Computed values

When a neutral Ag vacancy in Rb2AgAsS4 (P-1) (32-atom cell) is calculated with DFT-r2SCAN, the mean outward displacement of first-shell atoms from the defect site is 0.202 Å and the maximum displacement of a host atom from its unrelaxed position is 0.544 Å. When a neutral missing Ga atom in tetragonal In2GaAlAs4 (P-4m2, tetragonal) (calculated in a cell of 32 atoms) is calculated with DFT-r2SCAN, the mean outward displacement of first-shell atoms from the defect site is -0.170 Å and the maximum displacement of a host atom from its unrelaxed position is 0.198 Å. We ran DFT-r2SCAN on a neutral missing Rh atom (14-fold site) in tetragonal Y2Rh5P2 (P4/mmm, tetragonal) (calculated in a cell of 36 atoms) and found that its mean outward displacement of first-shell atoms from the defect site is 0.005 Å and its maximum displacement of a host atom from its unrelaxed position is 0.028 Å. When a neutral missing S atom in trigonal BaZnS2O8 (P-3, trigonal) (calculated in a cell of 36 atoms) is calculated with DFT-HSE06, the mean outward displacement of first-shell atoms from the defect site is -0.211 Å and the maximum displacement of a host atom from its unrelaxed position is 0.295 Å. We ran DFT-r2SCAN on a neutral Sn-on-Se antisite in rock-salt SnSe (Fm-3m) (32-atom cell) and found that its mean outward displacement of first-shell atoms from the defect site is 0.022 Å and its maximum displacement of a host atom from its unrelaxed position is 0.022 Å. We ran DFT-r2SCAN on a neutral missing Zn atom (next to 2 Mg, 1 Ni and 9 Zn) in triclinic MgNiZn11 (P-1, triclinic) (calculated in a cell of 26 atoms) and found that its mean outward displacement of first-shell atoms from the defect site is -0.060 Å and its maximum displacement of a host atom from its unrelaxed position is 0.295 Å. When a neutral Zn-on-Al antisite (6-fold site) in Y3Zn2Al7 (R-3m) (48-atom cell) is calculated with DFT-r2SCAN, the mean outward displacement of first-shell atoms from the defect site is -0.040 Å and the maximum displacement of a host atom from its unrelaxed position is 0.042 Å. We ran DFT-r2SCAN on a neutral missing Al atom (site 2 of 4) in monoclinic Ga3Al5As8 (Cm, monoclinic) (calculated in a cell of 32 atoms) and found that its mean outward displacement of first-shell atoms from the defect site is -0.087 Å and its maximum displacement of a host atom from its unrelaxed position is 0.120 Å. When a neutral Cd vacancy (site 2 of 3) in MgCd3SeTe3 (Pmm2) (32-atom cell) is calculated with DFT-r2SCAN, the mean outward displacement of first-shell atoms from the defect site is -0.127 Å and the maximum displacement of a host atom from its unrelaxed position is 0.250 Å. We ran DFT-r2SCAN on a neutral missing Mo atom (site 3 of 5) in orthorhombic WMo11 (Immm, orthorhombic) (calculated in a cell of 24 atoms) and found that its mean outward displacement of first-shell atoms from the defect site is -0.016 Å and its maximum displacement of a host atom from its unrelaxed position is 0.020 Å. We ran DFT-PBEsol on neutral Al on the Fe site (site 2 of 2) in monoclinic UFe8Al4 (C2/m, monoclinic) (calculated in a cell of 26 atoms) (remark: doubtful) and found that its mean outward displacement of first-shell atoms from the defect site is 0.033 Å and its maximum displacement of a host atom from its unrelaxed position is 0.450 Å. When a neutral K vacancy in K3TeH (Pm-3m) (40-atom cell) is calculated with DFT-r2SCAN, the mean outward displacement of first-shell atoms from the defect site is 0.102 Å and the maximum displacement of a host atom from its unrelaxed position is 0.225 Å.